According to r2SCAN+D3(BJ), SrBaNBr in R-3m has an electron effective mass of 0.57 m₀.
At the DFT-r2SCAN level, KRbZnSe2 in Ima2 shows an electron effective mass of 0.26 m₀.